First-principles data

- monoclinic zirconium oxide, Cl–F defect pair (Cl_{O}–F_{i}), charge -1, spin 1/2, on the O site with 3 Zr at a mean 2.09 Å, about C1 symmetry, nucleus: Zr with 7 O at 2.05 to 2.28 Å, 5.63 Å from the atom with the most spin: r²SCAN on HSE06 geometries (remark: hardly checked against measurements for such a metal; the orbital term is left out, and may be large; the isotropic part lacks core polarization; in a test radical the isotropic part was over 25% off the all-electron value) axial ⁹¹Zr hyperfine coupling b (A∥ = a + 2b) 0.25 MHz